Computed values

## monoclinic gallia, Nb_Ga defect, octahedral Ga site, charge state +1, 1 unpaired electron, no phonon–free-carrier scattering, 1×10²⁰ cm⁻³, direction-averaged
r2SCAN + T-matrix and Boltzmann transport results
remark: this method missed its lab check on dopants that give free carriers; leaves out scattering by the defect's spin or reorientation
lattice thermal conductivity at room temperature with defect scattering from the mass difference only: 18.5 W/mK